Calculated properties

BeTl2GeTe4 [Fmm2] / vdW-DF2 (remark: doubtful: it includes the strain energy of another functional's geometry) / energy relative to the I-42m order with 100% unlike pairs 19.50 meV/atom
Y2Ru2Ga3 [C2/m] / SevenNet-l3i5 (machine-learned potential) (remark: without LO-TO splitting) / top optical phonon 223 cm-1
AcFeO6Br [P312] / r2SCAN / volume 14 Å³/atom
alpha-GaAgO2 [R-3m] / LDA / calculated smallest direct gap 1.852 eV; vs observed: GaAgO2 (β, cristobalite structure, Pna21): band gap 2.18 eV
BiCo2F9 [P321] / PBEsol / volume 14 Å³/atom
Mg2MnWO6 [P21/c], without spin polarization / GAM / energy relative to the ferromagnetic start 3477 meV per Mn atom
Hf3Ni2Si3Ge [Cm] / PBEsol+DMFT / largest lasting moment of a d shell in the paramagnet 0.034 μB / largest instantaneous moment of a d shell 0.977 μB / mass enhancement of the quasiparticles 1.047
ScWN3 [R3c] / PBEsol (remark: without LO-TO splitting) / top optical phonon 947 cm-1